According to BLYP, cubic AgBGe4N4 (P-43m, no. 215) has an electron band mass of 0.71 m_0.